Computed values

In experiments on Bi (R-3m), the cohesive energy is 207 kJ/mol (atomisation energy). In experiments on Bi (rhombohedral, R-3m), the density is 9.78 g/cm³ (293 K).
Task: estimate the r²SCAN+rVV10 result for tetragonal bismuth (Bi) (space group No. 140).
Answer: theoretical density 10.89 g/cc, E_hull (compound itself excluded from the hull) 114 meV atom⁻¹, E_coh 2.43 eV atom⁻¹ and density of states at the Fermi level 0.52 per eV per atom

Task: estimate the r2SCAN result for cubic CuNi6MnH (space group No. 216).
Answer: magnetization M 0.76 μ_B/atom